Computed values

compound & case & theory & remark & result \\
\hline
the reaction PH2* → PH* + H* on Al/Rh-terminated RhAl(110) & - & r²SCAN+rVV10//rev-vdW-DF2 & the same calculation in rev-vdW-DF2 missed its lab check & energy barrier for the surface reaction from the adsorbed initial state 0.47 eV \\
elementary step C$_2$H$_6$* → 2CH$_3$* on HfN(100) (Hf/N-terminated) & - & RPBE//rev-vdW-DF2 & the program warned about an electronic state; the reactant is unbound in this method, so this means little & energy barrier for the surface reaction from the adsorbed initial state 2.52 eV \\
dissociation of adsorbed AlHF into adsorbed AlH and an adsorbed F atom on Al-terminated γ-TiAl(110) & - & rev-vdW-DF2 & this method missed its lab check & energy barrier for the surface reaction from the adsorbed initial state 0.47 eV \\
the reaction CH2CH* → CH2* + CH* on Si-terminated C49-TiSi2(021) (axes a < c < b) & - & rev-vdW-DF2 & this method missed its lab check; the barrier may be too low, as DFT didn't follow the whole path & energy barrier for the surface reaction from the adsorbed initial state 0.89 eV \\
the reaction CH3OH* → CH2OH* + H* on Ir(211) & - & RPBE//rev-vdW-DF2 & - & energy barrier for the surface reaction from the adsorbed initial state 0.56 eV; transition-state energy referenced to the vapour-phase reactant 0.29 eV \\
the reaction SiCl3N(C(CH3)(NCH(CH3)2))(CH(CH3)2)* → SiCl2N(C(CH3)(NCH(CH3)2))(CH(CH3)2)* + Cl* on Co/Si-terminated CoSi(100) & - & optB88-vdW//rev-vdW-DF2 & the same calculation in rev-vdW-DF2 missed its lab check; a lower, chelated state may have been missed & energy barrier for the surface reaction from the adsorbed initial state 0.52 eV \\
CH$_2$CHCHN(CH$_2$)CH$_2$(ads) → CH$_2$NCH$_2$(ads) + CH$_2$CHCH(ads) on NiSi$_2$(111) with Si termination & - & r²SCAN+rVV10//rev-vdW-DF2 & the same calculation in rev-vdW-DF2 missed its lab check & energy barrier for the surface reaction from the adsorbed initial state 1.51 eV \\
elementary step SiHCl* → SiH* + Cl* on the Si-terminated (011) surface of PtSi (axes b < a < c) & - & RPBE//rev-vdW-DF2 & - & energy barrier for the surface reaction from the adsorbed initial state 0.47 eV \\
decomposition of surface-bound CH$_3$CH$_2$CO to surface-bound CH$_3$CHCO and hydrogen adatom on Co(0001) & - & r²SCAN+rVV10//rev-vdW-DF2 & the same calculation in rev-vdW-DF2 missed its lab check & energy barrier for the surface reaction from the adsorbed initial state 0.74 eV \\
elementary step AlClI$_2$* → AlI$_2$* + Cl* at the Al/Co-terminated (110) surface of CoAl & - & optB88-vdW//rev-vdW-DF2 & the same calculation in rev-vdW-DF2 missed its lab check; an adsorbate has partly split & energy barrier for the surface reaction from the adsorbed initial state 0.95 eV \\
SiClI$_3$(ads) → SiI$_3$(ads) + Cl(ads) on Si-terminated tetragonal MoSi$_2$(112) & - & rev-vdW-DF2 & this method missed its lab check; an adsorbate has partly split; the barrier may be far too high, as the path may not begin at the reactant's lowest pose; DFT didn't follow the whole path; an earlier saddle may be higher & energy barrier for the surface reaction from the adsorbed initial state 0.85 eV \\
the reaction CH2CHCHCH2* → CH2CHCHCH* + H* on Mo(110) & - & RPBE//rev-vdW-DF2 & - & energy barrier for the surface reaction from the adsorbed initial state 0.58 eV; transition-state energy referenced to the vapour-phase reactant -0.92 eV \\
surface decomposition of CH$_3$CH$_2$CH$_2$C* to CH$_3$CH$_2$CHC* + H* on the Al termination of θ-CuAl$_2$(001) & - & optB88-vdW//rev-vdW-DF2 & the same calculation in rev-vdW-DF2 missed its lab check; the surface itself rearranges & energy barrier for the surface reaction from the adsorbed initial state 1.13 eV \\
decomposition of adsorbed SiHCl to adsorbed SiH and adsorbed Cl on silicon-terminated TiSi(210) (indexed with b < c < a) & - & optB88-vdW//rev-vdW-DF2 & the same calculation in rev-vdW-DF2 missed its lab check & energy barrier for the surface reaction from the adsorbed initial state 0.08 eV \\
C–N bond scission of adsorbed CN to C* and N* on Ru(10$\bar{1}$5) & - & r²SCAN+rVV10//rev-vdW-DF2 & the same calculation in rev-vdW-DF2 missed its lab check & energy barrier for the surface reaction from the adsorbed initial state 1.46 eV \\
reaction W((CH3)3CN)2(CH3NCH2)(N(CH3)2)* → W((CH3)3CN)2(N(CH3)2)* + CH3NCH2* on Si-terminated tetragonal WSi2(112) & - & RPBE//rev-vdW-DF2 & the barrier may be too low, as DFT didn't follow the whole path & energy barrier for the surface reaction from the adsorbed initial state 0.38 eV \\
reaction Ti(N(CH3)2)Cp(NH)* → Ti(N(CH3)2)(Cp)* + NH* on N/Ti-terminated TiN(100) & - & rev-vdW-DF2 & this method missed its lab check & energy barrier for the surface reaction from the adsorbed initial state 2.47 eV \\
CH$_2$CH(ads) → CH$_2$C(ads) + H(ads) on Si-terminated RhSi(011) (MnP type, axes b < a < c) & - & RPBE//rev-vdW-DF2 & - & energy barrier for the surface reaction from the adsorbed initial state 1.45 eV \\
CoSi$_2$(111) surface reaction SiI$_2$N(C(CH$_3$)(NCH(CH$_3$)$_2$))(CH(CH$_3$)$_2$) → iPr-amd + SiI$_2$ (Si termination, all species adsorbed) & iPr-amd: N,N'-diisopropylacetamidinate & rev-vdW-DF2 & this method missed its lab check & energy barrier for the surface reaction from the adsorbed initial state 0.83 eV \\
decomposition of surface-bound CH$_2$CHCH to surface-bound CHCHCH and hydrogen adatom on Rh(211) & - & r²SCAN+rVV10//rev-vdW-DF2 & the same calculation in rev-vdW-DF2 missed its lab check; the slab's lower magnetic state isn't used & energy barrier for the surface reaction from the adsorbed initial state 0.40 eV \\
the reaction SiI3CH2CHCH2* → SiI2CH2CHCH2* + I* on Ni/Si-terminated NiSi(111) & - & rev-vdW-DF2 & this method missed its lab check & energy barrier for the surface reaction from the adsorbed initial state 0.34 eV; transition-state energy referenced to the vapour-phase reactant -1.58 eV \\
elementary step CH$_2$N* → HCN* + H* at the Al/Ir-terminated (110) surface of IrAl & - & rev-vdW-DF2 & this method missed its lab check & energy barrier for the surface reaction from the adsorbed initial state 1.19 eV \\
the reaction NH3* → NH2* + H* on Si-terminated TaSi2(10-12) & - & rev-vdW-DF2 & this method missed its lab check & energy barrier for the surface reaction from the adsorbed initial state 1.05 eV; transition-state energy referenced to the vapour-phase reactant 0.16 eV \\
loss of one O atom from adsorbed MoOCl$_3$ to the surface, forming MoCl$_3$* and O*, on Si-terminated Mo$_3$Si(110) & - & optB88-vdW//rev-vdW-DF2 & the same calculation in rev-vdW-DF2 missed its lab check; the barrier may be too low, as DFT didn't follow the whole path & energy barrier for the surface reaction from the adsorbed initial state 0.64 eV; transition-state energy referenced to the vapour-phase reactant -2.54 eV \\